* Cs<sub>2</sub>GeCl<sub>5</sub>Br [I4mm], +0.8% uniaxial deformation along [110]: HSE06 hybrid DFT atomic volume 33.2 Å³ per atom
* ScGaCu2O4 [P-3m1], 1 + 1 superlattice: PET-MAD-S 1.6 (machine-learned potential) atomic volume 11.8 Å³ per atom
* AgY<sub>4</sub>Ga<sub>3</sub> [P4/mmm]: PET-OMat-S (machine-learned potential) atomic volume 23.3 Å³ per atom
* Li<sub>2</sub>GaAlSe<sub>2</sub>S<sub>2</sub> [C2]: r2SCAN0 atomic volume 21.0 Å³ per atom
* CoNi<sub>3</sub> [I4/mmm]: HSE06 hybrid DFT (remark: doubtful: the cell isn't fully relaxed) atomic volume 11.2 Å³ per atom
* CsK4H5 [C2/m], -1.5% biaxial strain in the (001) plane: DFT-LDA atomic volume 21.7 Å³ per atom
* AuCd<sub>2</sub>GaO<sub>4</sub> [I-42m]: r2SCAN+rVV10 atomic volume 14.7 Å³ per atom
* CrPt [P4/mmm]: DFT-LDA (remark: not the ground state; doubtful) atomic volume 12.9 Å³ per atom